revPBE run on Mg2SiGeO6 (space group Cm) (remark: doubtful) finished: hole mass (harmonic mean over directions) = 2.671 m_e
PBE run on CoAg, (11-20)-oriented film, approx. thickness 8 Å, Pd instead of the outermost Ag finished: net magnetic moment = 0.93 μB per atom
r2SCAN run on hexagonal CdS finished: lattice constant a = 4.164 Å, lattice constant c = 6.766 Å, density = 4.723 g/cm³, mean distance to the nearest neighbour = 2.544 Å, shortest distance between two atoms = 2.544 Å [lab value: a = 4.136, c = 6.714 Å (hexagonal, 300 K), density = 4.82 g/cm³ (hexagonal, 298 K)]
PBE run on CdSnO3 (space group C2/m), neutral vacancy on the Sn sublattice (V_Sn), 30 atoms per supercell finished: net spin moment of the cell = 4.001 μB, largest spin moment on one atom = 0.706 μB
MACE-MPA-0 (machine-learned potential) run on wollastonite (CaSiO3) (space group P-1), substitutional In on the Si site (In_Si) (site 2 of 3), 1 of 6 replaced finished: substitution energy = 6.71 eV
LAK run on Hf2TiC3 (space group Immm) finished: density of states within about 0.4 eV of the Fermi level = 0.124 states/eV per atom
r2SCAN+D3(BJ) run on zinc-blende InN, (1 1 0) surface plane, 7.1 Å thick film finished: electron affinity = 4.65 eV [lab value: InN (P63mc): electron affinity = 5.8 eV (approximate value)]
r2SCAN run on SiC (space group P-6m2), sheet, 2 layers (remark: doubtful) finished: ionization potential = 4.95 eV [lab value: SiC (phase not stated): ionisation energy = 6.46 eV (p-type; sum of electron affinity and band gap)]